K3BeZn2Sb3 (P-62m) by r²SCAN → enthalpy of formation -0.46 eV/atom